Computed values

- gaseous [NiCl2]2: r²SCAN-D4//PBE0-D3(BJ) (remark: a ground state's spin is unsure) energy of the quintet relative to the singlet 2.7 kJ/mol
- gaseous [NiBr2]2: ωB97M-V//PBE0-D3(BJ) (remark: spin-contaminated; a ground state's spin is unsure) energy of the quintet relative to the singlet 1.7 kJ/mol